Computed values

compound & space group & case & theory & remark & result \\
\hline
non-crystalline In–Ga–Zn oxide with [In]:[Ga]:[Zn] = 1:3:6 & - & O atom (bonded to 1 Ga and 3 Zn; 3.60 Å from the defect) at interstitial H (charge +1; as a hydroxyl; nearest metals Zn at 2.3 Å, Ga at 2.5 Å, Ga at 2.6 Å, Zn at 2.7 Å and Ga at 3.1 Å) & r²SCAN & such values missed their lab check; a learned potential made the glass & quadrupole coupling C_Q of ¹⁷O -2.18 MHz; field-gradient asymmetry η 0.85 \\
hexagonal La2O3 & P-3m1, #164 & complex of substitutional yttrium on the lanthanum site and substitutional aluminum on the lanthanum site, charge +1, spin 1/2, about C1 symmetry, nucleus: La with 7 O at 2.34 to 2.84 Å, 4.62 Å from the atom with the most spin & DD-PBE0 on HSE06 geometries & a lower, rearranged state exists & net spin on the atom (in its Voronoi cell) 0.004 electrons \\
In-Ga-O in the amorphous phase (In:Ga at. ratio 1:2) & - & O atom (bonded to 3 In; 3.22 Å from the defect) at an O vacancy holding two H (charge +2; as one H on metal and a hydroxyl; the missing O was bonded to 2 Ga; nearest metals Ga at 1.8 Å, Ga at 2.0 Å, Ga at 2.7 Å, In at 3.3 Å and In at 3.5 Å) & HSE06 on r2SCAN geometries & such values missed their lab check; a learned potential made the glass & quadrupole coupling C_Q of ¹⁷O 4.60 MHz \\
SiF2N(CH3)2(ads) on the mixed Si–Ti termination of C54-TiSi2(131) (unit cell edges a < b < c) & - & - & rev-vdW-DF2 & - & longest Si-F bond length within the adsorbate 1.80 Å \\
bare tetragonal SrTiO3(001), TiO2-ended & - & ordered monolayer of the alcohol C18H38O (R-OH → RO* + H*, R = octadecyl, H* on a surface anion), 3.3 molecules/nm², 1 per cell & rev-vdW-DF2 & - & number of gauche bonds in the tails 0 per cell; mean number of bonds to the surface 1 per molecule; bond length from the molecule's O to the surface's Ti 1.82 Å \\
gaseous Ru(O2CH) & - & name: (formato)ruthenium & binary-encounter-Bethe (BEB) theory on G0W0 levels//ωB97X-D3(BJ) & not checked against measurements & electron-impact ionization rate coefficient (Maxwellian electrons, kT = 2 eV) 6.6e-16 m³/s; electron-impact ionization rate coefficient (Maxwellian electrons, kT = 3 eV) 4.2e-15 m³/s; electron-impact ionization rate coefficient (Maxwellian electrons, kT = 5 eV) 2.2e-14 m³/s; electron-impact ionization rate coefficient (Maxwellian electrons, kT = 10 eV) 9.7e-14 m³/s \\
cubic CoSi & P213, #198 & unsupported (111) film with a thickness of 0.76 nm, made, 12-layer film with dissimilar terminations: Co on top, cut 0.71 Å above the Si layer below it, 3 F/nm² ordered on the top surface, at 300 K with current in the [1-21] direction & RPBE on rescaled r2SCAN geometries & not checked against measurements; functionals differ widely on its moments & ballistic conductance per width 2.47 G₀/nm; ballistic conductance per cross-sectional area 0.248 ×10¹⁵ S/m²; ratio to the bulk's ballistic conductance per area 3.25; ratio to the bulk's conductivity (at the same constant relaxation time) 2.43; share of the ballistic conductance in the majority spin channel 49 %; ratio to the clean film's ballistic conductance (along the same crystal direction) 0.930 \\
α-cristobalite SiO2(101) with 4.9 Q³ silanols/nm² & - & C atom (in C6H18N3Zr; bonded to 3 H and C; one of 2 alike) of the adsorbed product of the step O-Zr(NEtMe)3* + NH3 → O-Zr(NH2)(NEtMe)2* + HNEtMe (earlier: Zr(NEtMe)4 binds at O-H and loses NEtMe as HNEtMe), surface concentration Γ = 0.61 nm⁻² & r2SCAN ΔSCF on r2SCAN+rVV10 geometries & not checked against measurements; the product may have lower forms & core-level C 1s binding-energy shift (relative to C bonded to 3 H and C in gaseous Zr(NEtMe)4) -0.29 eV; initial-state part of the C 1s shift (relative to C bonded to 3 H and C in gaseous Zr(NEtMe)4) 0.31 eV; final-state (screening) part of the C 1s shift (relative to C bonded to 3 H and C in gaseous Zr(NEtMe)4) -0.60 eV \\
PtCp adsorbed on Pt(111) & - & - & rev-vdW-DF2 & this method missed its lab check & formation energy (against Pt(s), CH4(g) and H2(g)) 5.04 eV \\
gas-phase ligand exchange Cu(dmap)2 + BCl3 → Cu(dmap)Cl + BCl2OCH(CH2N(CH3)2)(CH3) & - & dmap: 1-dimethylamino-2-propoxide & PBE0-D3(BJ)//ωB97X-D3(BJ) & not checked against measurements & reaction enthalpy at 298 K -132.8 kJ/mol \\
(111) face of bare rhodium & - & ordered monolayer of the thiol C12H10S (R-SH → RS* + ½ H2, R = biphenyl-4-yl), 4.6 molecules/nm², 2 per cell & rev-vdW-DF2 & this kind of calculation missed its lab check; such tilts were far too large & mean tilt of the tails from the surface normal 12 degrees \\
hexagonal Ru & P63/mmc, #194 & fully relaxed (0001)[2-1-10] shear deformation & r²SCAN & past the first instability in r2SCAN & stiffness of the softest long-wavelength acoustic wave (at 10.5% shear strain) 88.6 GPa; stiffness of the softest long-wavelength acoustic wave (at 14% shear strain) 31.3 GPa \\
HCl on Si-terminated tetragonal WSi2(112) with 7.2 preadsorbed N atoms per nm² & - & A = 1.24 nm² & rev-vdW-DF2 & the surface itself rearranges; an adsorbed state may be short-lived & Cl-H bond length within the adsorbate 1.30 Å \\
amorphous In-Ga-Zn oxide (In:Ga:Zn = 3:1:1) & - & O atom (bonded to 3 In; 3.83 Å from the defect) at an O vacancy holding one H (charge -1; as H on metal; the missing O was bonded to 2 In and 2 Zn; nearest metals Zn at 1.7 Å, In at 2.2 Å, Zn at 2.3 Å, In at 2.6 Å and Zn at 3.7 Å) & r²SCAN & not checked against measurements; a learned potential made the glass; it may ionize in a larger cell; metals trap two of the electrons, and in HSE06 such forms are almost never as stable as charge +1; without the cell's charged background, about 0.2 eV higher per unit of positive charge; with the core hole its sign may differ & initial-state O 1s binding-energy shift (relative to its element's mean in the defect-free film) -0.32 eV; initial-state O 1s binding-energy shift (relative to the same atom without the defect) -0.14 eV \\
amorphous SiO2/monolayer MoS2 stack & - & Mo atom (bonded to 1 F at 2.20 Å and 5 S at 2.37 to 2.39 Å; bonded to the added F; 3.1 Å into the monolayer MoS2 from the other interface) at an S vacancy with added 2 F (charge 0; 0.8 Å into the monolayer MoS2 from the interface) in a stack & HSE06 ΔSCF on HSE06+D3(BJ) geometries & atoms' shifts narrowly missed their lab check; one small model of the interface & core-level Mo 3d binding-energy shift (relative to the same atom without the defect) 0.41 eV \\
single tungsten adatom on a bare NiAl(110) surface & - & - & transition-state theory on rev-vdW-DF2 with r2SCAN+rVV10's prefactor & the same calculation in r2SCAN+rVV10 missed its lab check on barriers & rate per path of hopping in the easiest direction (25 °C) 4.6e-05 s⁻¹; rate per path of hopping in the easiest direction (100 °C) 0.12 s⁻¹; rate per path of hopping in the easiest direction (250 °C) 930 s⁻¹; rate per path of hopping in the easiest direction (400 °C) 130000 s⁻¹ \\
hydroxylated β-Ga2O3(010) surface (5.8 terminal OH nm⁻², 5.8 bridging OH nm⁻²) & - & reaction OH* + H2O2 → OOH* + H2O (surface group's replacement), surface supercell of 1.37 nm² & transition-state theory on ωB97M-V//r2SCAN+rVV10 & not checked against measurements; the products lie above the transition state & log10 of the rate of crossing the barrier in s⁻¹ (from the gas at 1 Torr, per free site, 400 °C) 4.5; log10 of the rate constant of crossing the barrier in s⁻¹ (from the adsorbed state, 100 °C) 7.0; log10 of the rate constant of crossing the barrier in s⁻¹ (from the adsorbed state, 200 °C) 8.1; log10 of the rate constant of crossing the barrier in s⁻¹ (from the adsorbed state, 300 °C) 8.9; log10 of the rate constant of crossing the barrier in s⁻¹ (from the adsorbed state, 400 °C) 9.4 \\
interstitial F near the interface of amorphous HfO2 on amorphous InGaZn4O7 & - & 0.4 Å into the amorphous InGaZn4O7 from interface 2, bonded to 2 Hf at charge +1, bonded to 1 Hf at charge -1 & TASK & one site in one model; the glass itself may hold the carrier; includes a wider rearrangement of the stack; involves a charge at which the stack's own anions bond to each other; the defect moves or rebonds away from this site; its depth differs with its charge; the same calculation in HSE06 missed its lab check & transition level above valence band of amorphous InGaZn4O7 (+1/-1) 0.76 eV \\
diamond(111) fully terminated by H, one H per top-layer C atom & - & ordered monolayer of the alkene C20H40 (C-H* + R-CH=CH2 → C-CH2CH2R*, R = octadecyl) & optB88-vdW on rev-vdW-DF2 geometries & this kind of calculation missed its lab check & packing density with the lowest energy per molecule (out of 3.65, 4.56 and 5.21) 4.56 molecules/nm² \\
AlH(CH3) adsorbed on (110)-oriented, Al/Co-terminated CoAl after prior adsorption of 6.6 CO per nm² & - & A = 0.91 nm² & RPBE//rev-vdW-DF2 & the same calculation in rev-vdW-DF2 missed its lab check on clean surfaces & formation energy (against Al(s) and CH4(g)) -0.28 eV; change in adsorption energy from the clean surface (positive if weaker) 0.84 eV \\
amorphous Ga-Zn oxide (Ga:Zn = 5:1) & - & Ga atom (bonded to 4 O; 3.87 Å from the defect) at an O vacancy with one H 2.1 Å away (charge -1; as H on metal; the missing O was bonded to 3 Ga; the metals nearest to the vacant site are Ga at 1.5 Å, Ga at 1.6 Å, Ga at 2.1 Å, Ga at 3.2 Å and Zn at 3.3 Å) & r²SCAN & not checked against measurements; a learned potential made the glass; metals trap two of the electrons; without the cell's charged background, about 0.2 eV higher per unit of positive charge; with the core hole its sign may differ & initial-state Ga 1s binding-energy shift (relative to its element's mean in the defect-free film) 0.15 eV; initial-state Ga 1s binding-energy shift (relative to the same atom without the defect) -0.20 eV \\
amorphous In-Ga-Zn oxide (In:Ga:Zn = 1:1:2) & - & Zn atom (bonded to 4 O; 3.62 Å from the defect) at interstitial H (charge -1; as a hydroxyl; nearest metals Zn at 2.5 Å, Zn at 2.5 Å, Zn at 2.7 Å, Ga at 2.8 Å and In at 3.1 Å) & LAK on r2SCAN geometries & such values missed their lab check; a learned potential made the glass; it may ionize in a larger cell; metals trap two of the electrons, and in HSE06 such forms are almost never as stable as charge +1; includes a lasting rearrangement of the glass & quadrupole coupling C_Q of ⁶⁷Zn 20.1 MHz \\
monoclinic HfO2 & P21/c, #14 & complex of substitutional lutetium on the hafnium site and substitutional fluorine on the oxygen site, lowest-energy configuration for each charge state & HSEsol & the supercell may bias an open shell's anisotropy; not checked against measurements & slope of the formation energy with tensile biaxial strain in the (001) plane (charge -1, Fermi level at the valence band top) -113 meV/%; slope of the formation energy with tensile strain under uniaxial stress along [100] (charge -1, Fermi level at the valence band top) -109 meV/% \\
clean (111) surface of copper & - & reacted InI3 (split into In (on Cu) and 3 × I (on Cu)), surface concentration Γ = 1.14 nm⁻² & r2SCAN on r2SCAN+rVV10 geometries & other products may be lower & work function with the adsorbate 4.47 eV \\